With AK13, we obtain for Al2AgAuO4 (P-6m2) a directional harmonic mean hole mass ⟨1/mh*⟩⁻¹ of 0.562 m0.

Calculations on PtSn2TaS8 (P2/m) with rev-vdW-DF2 yield a calculated VBM–CBM gap of 0.0 eV.

Calculations on AgYSTe (R-3m) with rev-vdW-DF2 yield a directional harmonic mean hole mass ⟨1/mh*⟩⁻¹ of 0.712 m0.

Calculations on NbMoCu2Al4 (C2) with r2SCAN meta-GGA yield a mean atomic volume of 15 Å3/atom.

Calculations on GaIn7P2As6 (Pmm2) (biaxially strained by +1% in the (001) plane) with r2SCAN meta-GGA yield a total energy per atom referenced to zero strain of 1.398 meV/atom and an average in-plane normal stress (+ tensile, − compressive) of 0.839 GPa.

Calculations on ZnCdTe2 (R3m) (biaxially strained by -1% in the (0001) plane) with bond-order (force field) (remark: without LO-TO splitting) yield a highest optical phonon frequency at Γ of 228 cm^-1.

With HSE06 hybrid DFT, we obtain for BiSbO2Se (Cmmm) (-2.25% biaxial strain in the (001) plane, other dimensions held) a calculated smallest direct gap of 1.640 eV.

With DFT (PBEsol), we obtain for Mg5Eu (F-43m) an enthalpy of formation of 0.0 eV atom⁻¹.

With DFT (PBEsol), we obtain for Sc2PSe (Pmmn) (-0.75% biaxial strain in the (001) plane) an electronic DOS in a window of about ±0.2 eV centered on the Fermi energy of 0.317 states/eV per atom, a total energy per atom referenced to zero strain of 1.332 meV/atom and an average in-plane normal stress (+ tensile, − compressive) of -1.549 GPa.

Calculations on NiZrSi (P-62m) with SG4 yield a calculated VBM–CBM gap of 0.0 eV.

Calculations on LaFI2 (P63/mmc) with r2SCAN+D3(BJ) yield a directional harmonic mean hole mass ⟨1/mh*⟩⁻¹ of 0.795 m0.

Calculations on LiCu2TaSeS3 (C2) with MACE-MPA-0 (machine-learned potential) yield an incompressibility of 23 GPa.